{"compound": "tin on the indium site with added fluorine near the interface of a-HfO2 on a-In2O3", "system": "in the amorphous In2O3, 3.0 Å away from interface 1", "method": "DFT-r2SCAN", "remark": "one site in one model; includes a wider rearrangement of the stack; not checked against measurements", "F binding energy with EF at the valence band edge of a-In2O3 (free-atom reference, positive = bound) [eV]": 1.84}
{"compound": "non-crystalline In-Ga oxide of metal composition In:Ga = 1:5", "system": "O atom (bonded to 1 In and 2 Ga; 3.89 Å from the defect) at interstitial H (charge -1; as a hydroxyl; nearest metals Ga at 2.6 Å, Ga at 2.7 Å, Ga at 2.8 Å, Ga at 2.9 Å and Ga at 3.0 Å)", "method": "DFT-r2SCAN", "remark": "not checked against measurements; a learned potential made the glass; metals trap two of the electrons, and in HSE06 such forms are almost never as stable as charge +1; includes a lasting rearrangement of the glass; without the cell's charged background, about 0.2 eV higher per unit of positive charge; with the core hole its sign may differ", "initial-state chemical shift of the O 1s binding energy from its mean in the defect-free film [eV]": 0.37, "initial-state contribution to the O 1s binding energy shift, referenced to the same atom with no defect present [eV]": 0.17}
{"compound": "AlClF2 adsorbed on Al-terminated NiAl(100)", "method": "detailed balance with unit sticking on optB88-vdW//rev-vdW-DF2", "remark": "the same calculation in rev-vdW-DF2 missed its lab check on binding energies", "log10(k_des/s⁻¹) at 200 °C": -12.0, "log10(k_des/s⁻¹) at 300 °C": -7.0, "log10(k_des/s⁻¹) at 400 °C": -3.5}
{"compound": "loss of CO from adsorbed Co(CO)3(NO), giving Co(CO)2(NO)* and CO*, on Si-terminated CoSi2(111) already carrying 2.7 N(CH3)2 per nm²", "system": "supercell area of 1.12 nm²", "method": "optB88-vdW//rev-vdW-DF2", "remark": "the same calculation in rev-vdW-DF2 missed its lab check on clean surfaces' barriers; DFT didn't follow the whole path", "activation barrier relative to the adsorbed reactant [eV]": 0.61}